Q: What does HSE06 hybrid DFT give for Ga6InP7 (No. 119) ((110) biaxial strain, ε = -1%)?
A: The strain component in the direction normal to (110) is 0.903 %.

Task: estimate the r2SCAN meta-GGA result for Cu3SbSe4 (I-42m) (-2.25% biaxial strain in the (110) plane).
Answer: strain component in the direction normal to (110) 2.261 %

Q: What does r2SCAN meta-GGA give for NiHfSr2O6 (No. 123) ((110) biaxial strain, ε = -2.25%)?
A: The strain component in the direction normal to (110) is 1.641 %.

Task: estimate the HSE06 hybrid DFT result for In3Ru (No. 136) ((110) biaxial strain, ε = +3%).
Answer: strain component in the direction normal to (110) -1.803 %

Task: estimate the HSE06 hybrid DFT result for chalcopyrite AgInSe2 (I-42d) (-0.5% biaxial strain in the (110) plane).
Answer: strain component in the direction normal to (110) 0.494 %

Q: What does r2SCAN meta-GGA give for Cd2SnS2Se (No. 107) ((110) biaxial strain, ε = +0.75%)?
A: The strain component in the direction normal to (110) is -0.447 %.

Task: estimate the r2SCAN meta-GGA result for GaZn3Sr (No. 107) ((110) biaxial strain, ε = +1.5%).
Answer: strain component in the direction normal to (110) -1.287 %

Task: estimate the r2SCAN meta-GGA result for Cr4Ta5 (No. 139) ((110) biaxial strain, ε = -1%).
Answer: strain component in the direction normal to (110) 1.131 %

Q: What does r2SCAN meta-GGA give for Ni6CoSb (No. 123) ((110) biaxial strain, ε = +1%)?
A: The strain component in the direction normal to (110) is -0.762 %.

Q: What does r2SCAN meta-GGA give for CuZn7O8 (No. 123) ((110) biaxial strain, ε = -1%)?
A: The strain component in the direction normal to (110) is 0.993 %.

Q: What does r2SCAN meta-GGA give for Pd7V (No. 139) ((110) biaxial strain, ε = +1%)?
A: The strain component in the direction normal to (110) is -0.810 %.

Task: estimate the r2SCAN meta-GGA result for CrRhPd6 (P4/mmm) (-2% biaxial strain in the (110) plane) (remark: doubtful).
Answer: strain component in the direction normal to (110) 2.744 %